Computed values

Q: What does r2SCAN meta-GGA give for a neutral P-site vacancy (6-fold site) in Sc3Ni4P4 [C2/m, monoclinic] (33-atom supercell)?
A: The mean outward shift of the defect site's first shell of neighbours is 0.045 Å and the largest shift of a host atom is 0.128 Å.

Task: estimate the r2SCAN meta-GGA result for a neutral H-site vacancy (site 3 of 3) in SrMg2H6 [P4/mmm, tetragonal] (72-atom supercell).
Answer: mean outward shift of the defect site's first shell of neighbours -0.005 Å and largest shift of a host atom 0.085 Å

Q: What does r2SCAN meta-GGA give for a neutral Ga-site vacancy (site 1 of 2) in ScInGaN3 [C2, monoclinic] (36-atom supercell)?
A: The mean outward shift of the defect site's first shell of neighbours is 0.162 Å and the largest shift of a host atom is 0.202 Å.

Q: What does r2SCAN meta-GGA give for a neutral Sb-site vacancy (site 3 of 3) in Ga2B4As3Sb3 [P3m1, trigonal] (36-atom supercell)?
A: The mean outward shift of the defect site's first shell of neighbours is -0.100 Å and the largest shift of a host atom is 2.920 Å.

Task: estimate the r2SCAN meta-GGA result for a neutral Pd-site vacancy (next to 2 Au, 8 Pd and 2 Pt) in PtPd6Au [P4/mmm, tetragonal] (32-atom supercell).
Answer: mean outward shift of the defect site's first shell of neighbours -0.053 Å and largest shift of a host atom 0.086 Å

Q: What does r2SCAN meta-GGA give for a neutral Mo-site vacancy in D022 MoNi3 [I4/mmm, tetragonal] (36-atom supercell)?
A: The mean outward shift of the defect site's first shell of neighbours is -0.021 Å and the largest shift of a host atom is 0.088 Å.

Q: What does r2SCAN meta-GGA give for a neutral Co vacancy in RhCoP [P4/nmm] (24-atom cell)?
A: The mean outward shift of the defect site's first shell of neighbours is -0.044 Å and the largest shift of a host atom is 0.079 Å.

Q: What does r2SCAN meta-GGA give for a neutral Ge-site vacancy in Zn2GeTe4 [I-42m, tetragonal] (35-atom supercell)?
A: The mean outward shift of the defect site's first shell of neighbours is -0.549 Å and the largest shift of a host atom is 0.848 Å.

Task: estimate the DFT (PBEsol) result for a neutral In-site vacancy (site 1 of 3) in In2GaP3 [Pmm2, orthorhombic] (24-atom supercell).
Answer: mean outward shift of the defect site's first shell of neighbours -0.276 Å and largest shift of a host atom 0.398 Å

Task: estimate the r2SCAN meta-GGA result for a neutral Mn-on-Ir antisite in VMnIrNi [Pmmm, orthorhombic] (32-atom supercell) (remark: doubtful).
Answer: mean outward shift of the defect site's first shell of neighbours 0.014 Å and largest shift of a host atom 0.038 Å

Q: What does r2SCAN meta-GGA give for a neutral vanadium-site vacancy in VMoC [P3m1, trigonal] (27-atom supercell)?
A: The mean outward shift of the defect site's first shell of neighbours is 0.036 Å and the largest shift of a host atom is 0.066 Å.

Task: estimate the r2SCAN meta-GGA result for a neutral Zn vacancy in Y4ZnSe3 [Pm-3m] (32-atom cell).
Answer: mean outward shift of the defect site's first shell of neighbours 0.088 Å and largest shift of a host atom 0.088 Å

Task: estimate the r2SCAN meta-GGA result for a neutral P-site vacancy (site 1 of 4) in Ga3Al3P4As2 [P3m1, trigonal] (48-atom supercell).
Answer: mean outward shift of the defect site's first shell of neighbours -0.109 Å and largest shift of a host atom 0.353 Å

Q: What does r2SCAN meta-GGA give for a neutral Sb-site vacancy in GaSb (gallium antimonide) [P42/mnm, tetragonal] (32-atom supercell)?
A: The mean outward shift of the defect site's first shell of neighbours is -0.118 Å and the largest shift of a host atom is 0.647 Å.

Q: What does r2SCAN meta-GGA give for a neutral Sn-on-Ca antisite (site 1 of 2) in Ca2SnBiO6 [R3, rhombohedral] (30-atom supercell)?
A: The mean outward shift of the defect site's first shell of neighbours is -0.259 Å and the largest shift of a host atom is 0.508 Å.

Q: What does r2SCAN meta-GGA give for a neutral Al vacancy in Ti3MoAl2 [P-3m1] (54-atom cell) (remark: doubtful: a label or description may not fit the structure that was computed)?
A: The mean outward shift of the defect site's first shell of neighbours is -0.083 Å.